Calculated properties

F$_6$NNbO$_2$ [C2/m, #12], at 1 GPa / MACE-MPA-0+D3(BJ) (machine-learned potential) (remark: doubtful: it relaxed to a cell whose proportions differ from the given one's by over 8%) / average volume per atom: 13.8 A^3/atom